With LDA, we obtain for LuCdAsS (R3m) a calculated energy gap of 0.6 eV.
With r²SCAN, we obtain for In2PdY3 (P-3m1) a lowest Γ-point phonon frequency excluding acoustic modes (imaginary reported as negative) of -49.32 cm-1.
With HSE06, we obtain for KCl3 (R-3m) a cell volume per atom of 40 Å3/atom.
Calculations on GaInCu2Se4 (I-42m) (lattice fixed to that of Cu2InGaS4) with r2SCANh yield a calculated energy gap of 1.3 eV.
Calculations on ReBaN3 (Cmcm) (lattice fixed to that of BaMnN3) with r²SCAN yield a calculated energy gap of 0.0 eV.
With rVV10, we obtain for TlSnSe3 (P-31m) a cell volume per atom of 30 Å3/atom.
Calculations on RbLiSe (P-6m2) with r²SCAN yield a heat of formation of -1.3 eV per atom.
Calculations on Pt3NiTa6 (Amm2) with r²SCAN yield an average bond length from Pt to its 9 closest atoms of 2.767 Å.
Calculations on Cd5SSe3Te (R3m) (+1.2% uniaxial strain along [11-20]) with Stillinger-Weber (force field) yield a lowest Γ-point phonon frequency excluding acoustic modes (imaginary reported as negative) of 37.93 cm-1.
With r²SCAN, we obtain for Ca3GeO5 (P-43m) a cell volume per atom of 14 Å3/atom.
With BLYP, we obtain for SrZnC2O6 (R-3) (+1.5% biaxial strain in the (10-10) plane) a calculated lowest direct band-gap energy E_dir of 4.340 eV.
Calculations on GaZr3Hf2 (P4/mmm) with PET-OMat-S (machine-learned potential) yield a G_VRH of 36.76 GPa, a Young's modulus (Voigt–Reuss–Hill average) of 97.40 GPa, a second-order elastic constant C11 of 137.7 GPa, a second-order elastic constant C12 of 51.75 GPa, a second-order elastic constant C13 of 84.04 GPa and a second-order elastic constant C33 of 122.7 GPa.